InAl₄Sb₅ [#44] was studied in r2SCAN+D4 (remark: doubtful), where its electron effective mass equals 0.29 electron masses. The neutral point defect Vac(Ga) (site 3 of 3) in Ga₃BN₃P [#156] (32 atoms/cell) was studied in r²SCAN (remark: doubtful: the moment doesn't fit the electron count, so bands are partly filled on this k-mesh), where its net spin moment of the cell equals 2 μB and its largest spin moment on one atom equals 0.507 μB. Lu₂MoWN₆ [#146] was studied in vdW-DF-cx, where its electron effective mass equals 0.57 electron masses. Within r²SCAN, BeCd₃Te₄ [#121] is found to have a volume of 32 Å³ per atom. Within HSE06, Au substituting for Mo in wolframite-type NiMoO4 [P2/c] (1 in 4) (remark: not the ground state) is found to have a calculated gap between filled and empty levels of 0.986 eV, a net spin moment of the cell of 7 μB and a largest spin moment on one atom of 1.695 μB. Within r²SCAN, SrAs₂Se₄ [#1] is found to have a bulk modulus of 19 GPa. MgRh₂Zn₂ [#127] was studied in MS-PBEl, where its calculated band gap equals 0.0 eV. Within GGA-PBEsol, Zn₂Sn₂AsSb₃ [#5] is found to have a calculated gap between filled and empty levels of 0.000 eV. Within BEEF-vdW, HfTe [#129] is found to have a volume of 26 Å³ per atom. Within r²SCAN, BaCuPS₄ [#82] is found to have a lattice constant a of 6.803 Å and a lattice constant c of 7.948 Å. Within LDA, W₆IrAl [#200] is found to have a density of states within about 0.4 eV of the Fermi level of 0.776 states/eV per atom. Within GGA-PBEsol, Hf substituting for Bi in Y2BiO2 [I4/mmm] (1 in 5) is found to have a density of states within about 0.4 eV of the Fermi level of 0.267 states/eV per atom. IrAlO₄ [#14] was studied in GGA-PBEsol, where its density of states within about 0.4 eV of the Fermi level equals 0.373 states/eV per atom. Within HSE06, the neutral point defect Pt(Cu) in Pt₂CuAl₆ [#71] (36 atoms/cell) is found to have a density of states within about 0.4 eV of the Fermi level of 0.338 states/eV per atom. Within BEEF-vdW, the (100) surface of Ag2CuSnTe4 [I-42m] (15.3 Å film) is found to have a work function of 5.0 eV. S substituting for Te in PtTe [R-3m] (1 in 14) was studied in rVV10, where its density of states within about 0.4 eV of the Fermi level equals 0.503 states/eV per atom.